Calculated properties

## HfTi3 (space group P63/mmc)
DFT (PBEsol) results
calculated band gap: 0.00 eV

## Al4As2GaP3 (space group Imm2), (100)-oriented surface, 7.9-Å-thick slab
DFT (PBE) results
calculated band gap: 1.35 eV

## Bi2O2Se (space group I4/mmm), (100)-oriented surface, 3.9-Å-thick slab
HSE06 hybrid DFT results
calculated band gap: 2.27 eV

## MnP4Rh (space group P2/m), (110)-oriented surface, 7.3-Å-thick slab
PBE+rVV10L results
remark: doubtful
calculated band gap: 0.00 eV